DFT results

MnY₂Ge₄O₁₂ in Cmme was studied in r2SCAN+U shifted to the HSE06 gap, where its zero-frequency electronic refractive index equals 1.81, its high-frequency dielectric constant equals 3.26, its index of refraction n for 589 nm light equals 1.83, its birefringence Δn at long wavelengths equals 0.023, its birefringence at 589 nm equals 0.024 and its Abbe no. equals 44.
Within r2SCAN shifted to the HSE06 gap, Sr2Fe3O3Se2 in Pbam is found to have a zero-frequency electronic refractive index of 2.33, a high-frequency dielectric constant of 5.43, an index of refraction n for 589 nm light of 2.44, a birefringence Δn at long wavelengths of 0.048, a birefringence at 589 nm of 0.065 and an Abbe no. of 15.
Fe₂Sr₃TeO₉ in P3̄c1 was studied in r2SCAN+U shifted to the HSE06 gap, where its zero-frequency electronic refractive index equals 2.05, its high-frequency dielectric constant equals 4.20, its index of refraction n for 589 nm light equals 2.12, its birefringence Δn at long wavelengths equals 0.028, its birefringence at 589 nm equals 0.034 and its Abbe no. equals 21.
Within r2SCAN+U shifted to the HSE06 gap, KTlNiF6 in P-31c is found to have a zero-frequency electronic refractive index of 1.50, a high-frequency dielectric constant of 2.25, an index of refraction n for 589 nm light of 1.52, a birefringence Δn at long wavelengths of 0.048, a birefringence at 589 nm of 0.054 and an Abbe no. of 39.
PbLiRbO₂ in C2/m was studied in r2SCAN+rVV10 shifted to the HSE06 gap, where its zero-frequency electronic refractive index equals 1.96, its high-frequency dielectric constant equals 3.83, its index of refraction n for 589 nm light equals 2.04, its birefringence Δn at long wavelengths equals 0.121, its birefringence at 589 nm equals 0.139 and its Abbe no. equals 15.
InBF4 in Pnma was studied in r2SCAN shifted to the HSE06 gap, where its zero-frequency electronic refractive index equals 1.61, its high-frequency dielectric constant equals 2.58, its index of refraction n for 589 nm light equals 1.64, its birefringence Δn at long wavelengths equals 0.007, its birefringence at 589 nm equals 0.010 and its Abbe no. equals 27.
Within r2SCAN+rVV10 shifted to the HSE06 gap, Tl₆SI₄ in P4/mnc is found to have a zero-frequency electronic refractive index of 2.62, a high-frequency dielectric constant of 6.84, an index of refraction n for 589 nm light of 2.92, a birefringence Δn at long wavelengths of 0.073, a birefringence at 589 nm of 0.219 and an E_onset (direct absorption, α = 1/μm) of 2.22 eV.
Cs2CaU2O7 in I4/mmm was studied in r2SCAN+U shifted to the HSE06 gap, where its zero-frequency electronic refractive index equals 1.93, its high-frequency dielectric constant equals 3.73, its index of refraction n for 589 nm light equals 1.97, its birefringence Δn at long wavelengths equals 0.077, its birefringence at 589 nm equals 0.080 and its Abbe no. equals 33.
ThAu₂Tl₂Te₄ in C2/m was studied in r2SCAN+rVV10 shifted to the HSE06 gap, where its zero-frequency electronic refractive index equals 3.53, its high-frequency dielectric constant equals 12.5, its index of refraction n for 589 nm light equals 4.52, its birefringence Δn at long wavelengths equals 0.175, its birefringence at 589 nm equals 0.359 and its E_onset (direct absorption, α = 1/μm) equals 1.29 eV.
K3AgCr2O8 in P-3m1 was studied in r2SCAN shifted to the HSE06 gap, where its zero-frequency electronic refractive index equals 2.00, its high-frequency dielectric constant equals 3.99, its index of refraction n for 589 nm light equals 2.08, its birefringence Δn at long wavelengths equals 0.009, its birefringence at 589 nm equals 0.002 and its Abbe no. equals 15.
Within r2SCAN shifted to the HSE06 gap, Hf₂CrNa₂S₆ in C2/m is found to have a zero-frequency electronic refractive index of 2.55, a high-frequency dielectric constant of 6.50, an index of refraction n for 589 nm light of 2.42, a birefringence Δn at long wavelengths of 0.567, a birefringence at 589 nm of 0.255 and an E_onset (direct absorption, α = 1/μm) of 1.51 eV.
Within r2SCAN shifted to the HSE06 gap, SnRhCuSe₄ in Imma is found to have a zero-frequency electronic refractive index of 3.60, a high-frequency dielectric constant of 13.0, an index of refraction n for 589 nm light of 4.27, a birefringence Δn at long wavelengths of 0.054, a birefringence at 589 nm of 0.583 and an E_onset (direct absorption, α = 1/μm) of 1.09 eV.
Nb₂ErRb₃O₈ in P3̄m1 was studied in r2SCAN shifted to the HSE06 gap, where its zero-frequency electronic refractive index equals 1.78, its high-frequency dielectric constant equals 3.16, its index of refraction n for 589 nm light equals 1.81, its birefringence Δn at long wavelengths equals 0.058, its birefringence at 589 nm equals 0.061 and its Abbe no. equals 41.
Within r2SCAN shifted to the HSE06 gap, Cu₂Mg₂Ba₃P₄ in P3̄m1 is found to have a zero-frequency electronic refractive index of 3.00, a high-frequency dielectric constant of 8.99, an index of refraction n for 589 nm light of 3.84, a birefringence Δn at long wavelengths of 0.226, a birefringence at 589 nm of 0.604 and an E_onset (direct absorption, α = 1/μm) of 1.65 eV.
Within r2SCAN+U shifted to the HSE06 gap, MnCd₂Tl₃F₉ in P3̄m1 is found to have a zero-frequency electronic refractive index of 1.76, a high-frequency dielectric constant of 3.11, an index of refraction n for 589 nm light of 1.80, a birefringence Δn at long wavelengths of 0.001, a birefringence at 589 nm of 0.001 and an Abbe no. of 32.
Within r2SCAN shifted to the HSE06 gap, clinobarylite (Be₂BaSi₂O₇) is found to have a zero-frequency electronic refractive index of 1.68, a high-frequency dielectric constant of 2.81, an index of refraction n for 589 nm light of 1.69, a birefringence Δn at long wavelengths of 0.013, a birefringence at 589 nm of 0.014 and an Abbe no. of 78. In experiments on Be2BaSi2O7 (barylite), the size of the birefringence is 0.013 (single crystal). In experiments on Be2BaSi2O7 (barylite, orthorhombic), the refractive index is 1.7 (at 589 nm, single value).